non-crystalline InGaZnO4, In atom (with a share of the trapped electrons; neighbours O at 2.14, 2.18 and 2.33 Å; nearest metal Zn at 2.70 Å; 1.86 Å from the defect) at an O vacancy holding one H (charge -1; as H on metal; the missing O was bonded to 1 In, 1 Ga and 1 Zn; nearest metals Zn at 1.7 Å, In at 1.9 Å, Ga at 2.3 Å, Ga at 2.6 Å and Ga at 3.1 Å) / HSE06 on r2SCAN geometries (remark: such values missed their lab check, which had only other elements; a learned potential made the glass; it may ionize in a larger cell; metals trap two of the electrons, and in HSE06 such forms are almost never as stable as charge +1) / C_Q (e²qQ/h) of ¹¹⁵In: -373 MHz / quadrupole asymmetry parameter η: 0.68
amorphous In-Ga-Zn oxide (In:Ga:Zn = 3:2:1), In atom (bonded to 5 O; to 6 O without the defect; 2.17 Å from the defect) at an O vacancy (charge 0; the missing O was bonded to 2 In, 1 Ga and 1 Zn; nearest metals Zn at 1.5 Å, Ga at 1.7 Å, In at 2.2 Å, In at 2.7 Å and In at 3.2 Å) / LAK on r2SCAN geometries (remark: such values missed their lab check, which had only other elements; a learned potential made the glass) / C_Q (e²qQ/h) of ¹¹⁵In: 212 MHz
amorphous In-Ga-Zn oxide (In:Ga:Zn = 2:1:3), In atom (bonded to 5 O at 2.09 to 2.22 Å), defect-free, quenched sample 6 / HSE06 on r2SCAN geometries (remark: such values missed their lab check, which had only other elements; a learned potential made the glass; the sign means little, as η is near 1) / C_Q (e²qQ/h) of ¹¹⁵In: 234 MHz
amorphous In-Ga-Zn oxide (In:Ga:Zn = 3:1:2), In atom (with a share of the trapped electrons; neighbours O at 2.10, 2.14, 2.21 and 2.22 Å; nearest metal Zn at 3.10 Å; 1.92 Å from the defect) at an O vacancy (charge 0; the missing O was bonded to 3 In; nearest metals In at 1.9 Å, In at 1.9 Å, In at 2.3 Å, Zn at 3.5 Å and Zn at 3.5 Å) / HSE06 on r2SCAN geometries (remark: such values missed their lab check, which had only other elements; a learned potential made the glass) / C_Q (e²qQ/h) of ¹¹⁵In: 143 MHz / quadrupole asymmetry parameter η: 0.46
amorphous In-Ga mixed oxide with a molar In-to-Ga ratio of 2:1, In atom (bonded to 5 O; to 6 O without the defect; 2.61 Å from the defect) at an O vacancy holding two H (charge +2; as one H on metal and a hydroxyl; the missing O was bonded to 1 In and 2 Ga; nearest metals Ga at 1.8 Å, Ga at 2.0 Å, In at 2.6 Å, In at 3.3 Å and In at 3.3 Å) / LAK on r2SCAN geometries (remark: such values missed their lab check, which had only other elements; a learned potential made the glass; includes a lasting rearrangement of the glass) / C_Q (e²qQ/h) of ¹¹⁵In: 174 MHz
amorphous In-Ga oxide (In:Ga = 3:1), In atom (bonded to 5 O; 3.80 Å from the defect) at an O vacancy holding two H (charge 0; as two H on metals; the missing O was bonded to 4 In; nearest metals In at 2.2 Å, In at 2.2 Å, In at 2.2 Å, In at 2.4 Å and In at 3.7 Å) / HSE06 on r2SCAN geometries (remark: such values missed their lab check, which had only other elements; a learned potential made the glass) / C_Q (e²qQ/h) of ¹¹⁵In: 292 MHz
amorphous In-Zn oxide (In:Zn = 5:1), In atom (bonded to 5 O; 3.33 Å from the defect) at interstitial H (charge +1; as a hydroxyl; nearest metals In at 2.5 Å, In at 2.6 Å, In at 2.7 Å, In at 2.8 Å and Zn at 2.9 Å) / LAK on r2SCAN geometries (remark: such values missed their lab check, which had only other elements; a learned potential made the glass) / C_Q (e²qQ/h) of ¹¹⁵In: 117 MHz
amorphous In-Ga-Zn-O (In:Ga:Zn = 3:1:1), In atom (bonded to 6 O; 3.21 Å from the defect) at an O vacancy (charge +2; the missing O was bonded to 2 In and 1 Ga; nearest metals Ga at 1.7 Å, In at 2.1 Å, In at 2.3 Å, In at 3.2 Å and Ga at 3.3 Å) / LAK on r2SCAN geometries (remark: such values missed their lab check, which had only other elements; a learned potential made the glass) / C_Q (e²qQ/h) of ¹¹⁵In: -98 MHz
amorphous In-Ga mixed oxide with a molar In-to-Ga ratio of 1:2, In atom (bonded to 5 O; 2.94 Å from the defect) at an O vacancy (charge +2; the missing O was bonded to 2 In and 1 Ga; nearest metals In at 2.1 Å, Ga at 2.2 Å, In at 2.5 Å, In at 2.9 Å and In at 3.1 Å) / LAK on r2SCAN geometries (remark: such values missed their lab check, which had only other elements; a learned potential made the glass; includes a lasting rearrangement of the glass) / C_Q (e²qQ/h) of ¹¹⁵In: 140 MHz
amorphous In2O3, In atom (bonded to 5 O; 3.39 Å from the defect) at an O vacancy holding one H (charge -1; as H on metal; the missing O was bonded to 3 In; nearest metals In at 1.7 Å, In at 1.9 Å, In at 2.2 Å, In at 3.3 Å and In at 3.7 Å) / r²SCAN (remark: such values missed their lab check, which had only other elements; a learned potential made the glass; the structure isn't a minimum in HSE06; it may ionize in a larger cell; metals trap two of the electrons, and in HSE06 such forms are almost never as stable as charge +1; the sign means little, as η is near 1) / C_Q (e²qQ/h) of ¹¹⁵In: -77 MHz / quadrupole asymmetry parameter η: 0.93
amorphous In-Ga mixed oxide with a molar In-to-Ga ratio of 1:1, In atom (bonded to 5 O; 3.96 Å from the defect) at interstitial H (charge -1; as H on metal; nearest metals Ga at 1.7 Å, In at 1.9 Å, Ga at 2.9 Å, Ga at 3.0 Å and In at 3.5 Å) / LAK on r2SCAN geometries (remark: such values missed their lab check, which had only other elements; a learned potential made the glass; usually not the lowest form at this charge) / C_Q (e²qQ/h) of ¹¹⁵In: 286 MHz
amorphous In-Ga-Zn-O (In:Ga:Zn = 5:1:6), In atom (bonded to 5 O; 3.60 Å from the defect) at an O vacancy (charge 0; the missing O was bonded to 3 In; nearest metals In at 1.5 Å, In at 2.2 Å, In at 2.6 Å, In at 3.5 Å and Zn at 3.5 Å) / LAK on r2SCAN geometries (remark: such values missed their lab check, which had only other elements; a learned potential made the glass; includes a lasting rearrangement of the glass) / C_Q (e²qQ/h) of ¹¹⁵In: -344 MHz
amorphous In-Ga-Zn-O (In:Ga:Zn = 10:1:1), In atom (bonded to 5 O; 3.54 Å from the defect) at an O vacancy (charge +2; the missing O was bonded to 2 In and 1 Zn; nearest metals Zn at 1.9 Å, In at 2.2 Å, In at 2.3 Å, In at 3.2 Å and In at 3.5 Å) / LAK on r2SCAN geometries (remark: such values missed their lab check, which had only other elements; a learned potential made the glass) / C_Q (e²qQ/h) of ¹¹⁵In: -169 MHz
amorphous In-Ga-Zn-O (In:Ga:Zn = 2:1:2), In atom (bonded to 6 O; 2.63 Å from the defect) at interstitial H (charge -1; as a hydroxyl; nearest metals Ga at 2.3 Å, Ga at 2.5 Å, Ga at 2.6 Å, Zn at 2.6 Å and In at 2.6 Å) / r²SCAN (remark: such values missed their lab check, which had only other elements; a learned potential made the glass; metals trap two of the electrons, and in HSE06 such forms are almost never as stable as charge +1; includes a lasting rearrangement of the glass) / C_Q (e²qQ/h) of ¹¹⁵In: 207 MHz / quadrupole asymmetry parameter η: 0.52
amorphous In-Ga-Zn oxide (In:Ga:Zn = 1:2:1), In atom (with a share of the trapped electrons; neighbours O at 2.12, 2.15, 2.18 and 2.44 Å; nearest metal In at 2.84 Å; 4.49 Å from the defect) at interstitial H (charge -1; as a hydroxyl; nearest metals Ga at 2.3 Å, Ga at 2.3 Å, Zn at 2.8 Å, Zn at 3.0 Å and In at 3.0 Å) / r²SCAN (remark: such values missed their lab check, which had only other elements; a learned potential made the glass; metals trap two of the electrons, and in HSE06 such forms are almost never as stable as charge +1; includes a lasting rearrangement of the glass) / C_Q (e²qQ/h) of ¹¹⁵In: 397 MHz / quadrupole asymmetry parameter η: 0.07
amorphous In-Ga-Zn-O (In:Ga:Zn = 4:1:1), In atom (bonded to 5 O and 1 H; to 6 O without the defect; 1.98 Å from the defect) at interstitial H (charge -1; as H on metal; nearest metals Ga at 1.6 Å, In at 2.0 Å, In at 3.1 Å, In at 3.3 Å and In at 3.4 Å) / HSE06 on r2SCAN geometries (remark: such values missed their lab check, which had only other elements; a learned potential made the glass; usually not the lowest form at this charge; includes a lasting rearrangement of the glass) / C_Q (e²qQ/h) of ¹¹⁵In: 216 MHz
amorphous In-Zn mixed oxide with a molar In-to-Zn ratio of 2:1, In atom (bonded to 5 O at 2.12 to 2.18 Å), melt-quench model no. 7, without defects / HSE06 on r2SCAN geometries (remark: such values missed their lab check, which had only other elements; a learned potential made the glass) / C_Q (e²qQ/h) of ¹¹⁵In: 305 MHz
amorphous In-Zn mixed oxide with a molar In-to-Zn ratio of 1:2, In atom (with a share of the trapped electrons; neighbours O at 2.16, 2.18, 2.27 and 2.38 Å; nearest metal Zn at 2.67 Å; 1.72 Å from the defect) at an O vacancy with one H 2.6 Å away (charge -1; as H on metal; the missing O was bonded to 2 In and 1 Zn; the metals nearest to the vacant site are Zn at 1.7 Å, In at 1.7 Å, In at 1.9 Å, In at 3.2 Å and Zn at 3.7 Å) / LAK on r2SCAN geometries (remark: such values missed their lab check, which had only other elements; a learned potential made the glass; metals trap two of the electrons, and in HSE06 such forms are almost never as stable as charge +1) / C_Q (e²qQ/h) of ¹¹⁵In: -225 MHz / quadrupole asymmetry parameter η: 0.18
amorphous In-Ga-Zn-O (In:Ga:Zn = 2:3:1), In atom (bonded to 5 O; 3.96 Å from the defect) at an O vacancy (charge 0; the missing O was bonded to 1 In and 2 Ga; nearest metals Ga at 1.6 Å, Ga at 1.6 Å, In at 2.3 Å, Ga at 3.5 Å and Ga at 3.8 Å) / HSE06 on r2SCAN geometries (remark: such values missed their lab check, which had only other elements; a learned potential made the glass) / C_Q (e²qQ/h) of ¹¹⁵In: -322 MHz
amorphous In-Ga-Zn-O (In:Ga:Zn = 5:1:3), In atom (bonded to 5 O; 3.33 Å from the defect) at an O vacancy holding one H (charge +1; as H on metal; the missing O was bonded to 2 In and 2 Zn; nearest metals In at 1.9 Å, Zn at 2.0 Å, Zn at 2.4 Å, In at 2.6 Å and Ga at 3.5 Å) / LAK on r2SCAN geometries (remark: such values missed their lab check, which had only other elements; a learned potential made the glass) / C_Q (e²qQ/h) of ¹¹⁵In: -165 MHz
amorphous In-Ga-Zn oxide (In:Ga:Zn = 1:1:2), In atom (with a share of the trapped electrons; neighbours O at 2.17, 2.18, 2.50 and 2.53 Å; nearest metal Zn at 2.66 Å; 1.79 Å from the defect) at an O vacancy holding one H (charge -1; as H on metal; the missing O was bonded to 1 In and 3 Zn; nearest metals Zn at 1.7 Å, In at 1.8 Å, Zn at 2.2 Å, Zn at 2.5 Å and Zn at 3.5 Å) / r²SCAN (remark: such values missed their lab check, which had only other elements; a learned potential made the glass; it may ionize in a larger cell; metals trap two of the electrons, and in HSE06 such forms are almost never as stable as charge +1; the sign means little, as η is near 1) / C_Q (e²qQ/h) of ¹¹⁵In: 258 MHz / quadrupole asymmetry parameter η: 0.92
amorphous In-Ga-Zn-O (In:Ga:Zn = 2:1:1), In atom (bonded to 7 O; 2.88 Å from the defect) at interstitial H (charge +1; as a hydroxyl; nearest metals Zn at 2.5 Å, In at 2.5 Å, Ga at 2.7 Å, In at 2.7 Å and In at 2.9 Å) / r²SCAN (remark: such values missed their lab check, which had only other elements; a learned potential made the glass; includes a lasting rearrangement of the glass) / C_Q (e²qQ/h) of ¹¹⁵In: -167 MHz / quadrupole asymmetry parameter η: 0.22